Simulation summary

Q: What does SOGGA give for Bi1 Ca1 P1 Sr2 in P4/mmm, No. 123 (at 6 GPa)?
A: The volume is 30.4 Å³/atom.